Calculated properties

Fe4 P4 V5 in I4/m, No. 87 by r2SCAN => average Bader volume of V 10.2 Å3, average Bader volume of Fe 10.7 Å3, average Bader volume of P 16.1 Å3
MnTiF6·6H2O in R-3, No. 148 by r²SCAN+U+rVV10 => magnitude of e²qQ/h at the Ti site 1.90 MHz, max. NQR freq. (Ti) 0.407 MHz, Vzz at the O nucleus -14.5 ×10²¹ V/m², (Vxx − Vyy)/Vzz at the O site 0.72, magnitude of e²qQ/h at the O site 9.00 MHz, max. NQR freq. (O) 2.50 MHz
GaPO4 in C2221 by r²SCAN+SOC => spin splitting of the valence band 0.00 meV, conduction-band spin splitting 0.00 meV
ordered Cd0.2Zn0.8O in I-4m2, No. 119 by HSE06 => calculated bandgap 1.89 eV
Co9 Ga1 V2 in P4/mmm, No. 123 by r2SCAN => product of resistivity and electron mean free path along the least favourable axis 40.3 ×10⁻¹⁶ Ω m², spin polarization of the current -38 %
Fe1 La2 N1 Pt1 in P4/mmm, No. 123 by r²SCAN+SOC => orbital contribution to the Fe magnetic moment with spins oriented along the c axis 0.062 μ_B, orbital contribution to the Pt magnetic moment with spins oriented along the c axis 0.033 μ_B, orbital moment per Fe atom (M ∥ a) 0.032 μ_B, orbital moment per Pt atom (M ∥ a) 0.015 μ_B
CoCuGe in P4/nmm by r2SCAN => n(Ge 4p) per atom summed over filled states 3.1, occupied Ge 4p band center relative to the Fermi level -3.78 eV
Br2 O2 U1 in Pnma, No. 62 by r²SCAN shifted to the HSE06 gap => n(0) 2.14, ion-clamped dielectric constant 4.56, RI at 589 nm 2.36, long-wavelength refractive-index anisotropy 0.332, double refraction for 589 nm light 0.581, photon energy hν at the 1 per micron onset of direct absorption 2.69 eV